DFT results

crystal, space group, functional, result
Rb6NbP4, P63mc, r2SCAN+rVV10, niobium 4d density of states at the Fermi energy per eV per niobium atom 0.025; phosphorus 3p density of states at the Fermi energy per eV per phosphorus atom 2.51
MoPdAu, I4mm, DFT-r2SCAN, molybdenum 4d density of states at the Fermi energy per eV per molybdenum atom 1.14; palladium 4d density of states at the Fermi energy per eV per palladium atom 0.36; gold 5d density of states at the Fermi energy per eV per gold atom 0.19
Ti2PdN, R3m, DFT-r2SCAN, titanium 3d density of states at the Fermi energy per eV per titanium atom 1.04; palladium 4d density of states at the Fermi energy per eV per palladium atom 0.28; nitrogen 2p density of states at the Fermi energy per eV per nitrogen atom 0.083
SbTeSe4, P2/m, r2SCAN+rVV10, antimony 5s density of states at the Fermi energy per eV per antimony atom 0.39; antimony 5p density of states at the Fermi energy per eV per antimony atom 0.031; tellurium 5s density of states at the Fermi energy per eV per tellurium atom 0.033; tellurium 5p density of states at the Fermi energy per eV per tellurium atom 0.066; selenium 4p density of states at the Fermi energy per eV per selenium atom 0.43
CaPtSi, Pnma, DFT-r2SCAN, calcium 3d density of states at the Fermi energy per eV per calcium atom 0.32; platinum 5d density of states at the Fermi energy per eV per platinum atom 0.25; silicon 3p density of states at the Fermi energy per eV per silicon atom 0.56
CaHfPd2, P4/mmm, DFT-r2SCAN, calcium 3d density of states at the Fermi energy per eV per calcium atom 0.45; hafnium 5d density of states at the Fermi energy per eV per hafnium atom 0.89; palladium 4d density of states at the Fermi energy per eV per palladium atom 0.16
Ba2NiUS5, Cmc21, r2SCAN+rVV10, barium 5d density of states at the Fermi energy per eV per barium atom 0.036; nickel 3d density of states at the Fermi energy per eV per nickel atom 1.02; uranium 6d density of states at the Fermi energy per eV per uranium atom 0.084; uranium 5f density of states at the Fermi energy per eV per uranium atom 0.73; sulfur 3p density of states at the Fermi energy per eV per sulfur atom 0.068
BaNi4As2, Cmmm, DFT-r2SCAN, barium 5d density of states at the Fermi energy per eV per barium atom 0.28; nickel 3d density of states at the Fermi energy per eV per nickel atom 0.98; arsenic 4s density of states at the Fermi energy per eV per arsenic atom 0.024; arsenic 4p density of states at the Fermi energy per eV per arsenic atom 0.41